{"compound": "rhombohedral MnFe4", "space_group": "#166", "system": "(0001) face, film 12.1 angstroms in thickness", "method": "HSE06", "computed electronic band gap [eV]": 0.0}